First-principles data

DFT (r2SCAN) run on ScPd3Au2 (Cmmm) finished: absorption cross section per unit volume of a small sphere in water from 400 to 700 nm = 13 μm²/μm³, absorption cross section per unit volume of a small sphere in water from 700 to 1350 nm = 6.0 μm²/μm³
DFT (r2SCAN) run on Sc5Si6 (Cmmm) finished: absorption cross section per unit volume of a small sphere in water from 400 to 700 nm = 15 μm²/μm³, absorption cross section per unit volume of a small sphere in water from 700 to 1350 nm = 5.5 μm²/μm³
DFT (r2SCAN) run on SrAu3Ge2 (C2/m) finished: absorption cross section per unit volume of a small sphere in water from 400 to 700 nm = 21 μm²/μm³, absorption cross section per unit volume of a small sphere in water from 700 to 1350 nm = 6.3 μm²/μm³
DFT (r2SCAN) run on Cr3NiSb4 (P-3m1) finished: absorption cross section per unit volume of a small sphere in water from 400 to 700 nm = 14 μm²/μm³, absorption cross section per unit volume of a small sphere in water from 700 to 1350 nm = 5.8 μm²/μm³